{"formula": "IGZO (ZnInGaO4)", "sg": "#160", "case": "substitutional Re impurity at the In site (ReIn), ordered host, defect charge +1, spin moment 3 μB per defect, carrier scattering of phonons omitted, defect density 1E20/cm³, direction-averaged", "xc": "PBEsol (partly with r²SCAN force constants) + T-matrix and Boltzmann transport", "remark": "the same calculation in r2SCAN missed its lab check on dopants that give free carriers; leaves out scattering by the defect's spin or reorientation; the real, disordered material conducts heat much less well", "lattice thermal conductivity at 300 K (with only the defect's mass change) [W/(m K)]": 21.0}
{"formula": "gaseous S(OEt)2", "case": "name: diethoxosulfur", "xc": "binary-encounter-Bethe (BEB) theory on Hartree-Fock orbitals with an ωB97M-V threshold", "remark": "not checked against measurements", "total electron-impact ionization cross section at 70 eV [Å²]": 16.4, "total electron-impact ionization cross section at 100 eV [Å²]": 16.3, "total electron-impact ionization cross section at 200 eV [Å²]": 13.2, "total electron-impact ionization cross section at 500 eV [Å²]": 7.88, "total electron-impact ionization cross section at 1000 eV [Å²]": 4.81}